First-principles data

amorphous indium gallium zinc oxide with an atomic ratio of In:Ga:Zn = 1:4:1, O atom (bonded to 1 In, 1 Ga and 2 Zn; to 1 In, 1 Ga and 1 Zn without the defect; 3.82 Å from the defect) at interstitial H (charge -1; as a hydroxyl; nearest metals Ga at 2.4 Å, In at 2.7 Å, Ga at 3.0 Å, Ga at 3.3 Å and Ga at 3.4 Å)
functional: LAK on r2SCAN geometries
remark: such values missed their lab check; a learned potential made the glass; metals trap two of the electrons, and in HSE06 such forms are almost never as stable as charge +1; includes a lasting rearrangement of the glass; the sign means little, as η is near 1
quadrupole coupling C_Q of ¹⁷O: -1.54 MHz

amorphous In2O3, O atom (bonded to 4 In; 3.98 Å from the defect) at an O vacancy holding one H (charge +1; as H on metal; the missing O was bonded to 4 In; nearest metals In at 2.1 Å, In at 2.1 Å, In at 2.4 Å, In at 2.5 Å and In at 3.5 Å)
functional: LAK on r2SCAN geometries
remark: such values missed their lab check; a learned potential made the glass
quadrupole coupling C_Q of ¹⁷O: -1.95 MHz

amorphous indium gallium zinc oxide with an atomic ratio of In:Ga:Zn = 10:1:1, O atom (bonded to 4 In; 3.28 Å from the defect) at interstitial H (charge -1; as H on metal; nearest metals Ga at 1.6 Å, In at 2.9 Å, In at 3.1 Å, Zn at 3.2 Å and In at 3.3 Å)
functional: HSE06 on r2SCAN geometries
remark: such values missed their lab check; a learned potential made the glass; the structure isn't a minimum in HSE06; usually not the lowest form at this charge
quadrupole coupling C_Q of ¹⁷O: -2.87 MHz

a-InGaZnO4 (low density, 5.53 g/cc), O atom (bonded to 2 In and 1 Zn; 3.71 Å from the defect) at interstitial H (charge +1; as a hydroxyl; nearest metals In at 2.7 Å, In at 2.8 Å, In at 3.0 Å, Ga at 3.2 Å and Ga at 3.3 Å)
functional: LAK on r2SCAN geometries
remark: such values missed their lab check; a learned potential made the glass; includes a lasting rearrangement of the glass
quadrupole coupling C_Q of ¹⁷O: 4.92 MHz

amorphous indium gallium zinc oxide with an atomic ratio of In:Ga:Zn = 3:2:1, O atom (bonded to 2 In and 1 Ga; 2.84 Å from the defect) at an O vacancy holding two H (charge 0; as two H on metals; the missing O was bonded to 2 In and 1 Ga; nearest metals Ga at 2.0 Å, In at 2.0 Å, In at 2.2 Å, Ga at 3.2 Å and Ga at 3.4 Å)
functional: HSE06 on r2SCAN geometries
remark: such values missed their lab check; a learned potential made the glass
quadrupole coupling C_Q of ¹⁷O: 4.89 MHz

amorphous Ga-Zn-O with Ga:Zn = 2:1, O atom (bonded to 2 Ga and 1 Zn at 1.81 to 1.99 Å) (the lower in coupling of 2 such), undefected host, quenched structure no. 6
functional: HSE06 on r2SCAN geometries
remark: such values missed their lab check; a learned potential made the glass; the sign means little, as η is near 1
quadrupole coupling C_Q of ¹⁷O: -2.65 MHz

Ga2O3 in the amorphous state, O atom (bonded to 3 Ga; 2.98 Å from the defect) at an O vacancy holding one H (charge -1; as H on metal; the missing O was bonded to 3 Ga; nearest metals Ga at 1.4 Å, Ga at 1.7 Å, Ga at 2.1 Å, Ga at 3.1 Å and Ga at 3.5 Å)
functional: HSE06 on r2SCAN geometries
remark: such values missed their lab check; a learned potential made the glass; metals trap two of the electrons
quadrupole coupling C_Q of ¹⁷O: 5.31 MHz

amorphous Ga-Zn oxide (Ga:Zn = 1:1), O atom (bonded to 1 Ga and 3 Zn at 1.80 to 2.22 Å), defect-free, quenched sample 5
functional: r2SCAN
remark: such values missed their lab check; a learned potential made the glass
quadrupole coupling C_Q of ¹⁷O: -3.16 MHz
field-gradient asymmetry η: 0.39